La3GdO (space group P4/mmm) was studied in r2SCAN, where its mean atomic volume equals 27.6 Å³/atom.

Cu2CdGeTe3S (space group Cm) was studied in HSE06, where its mean atomic volume equals 26.5 Å³/atom.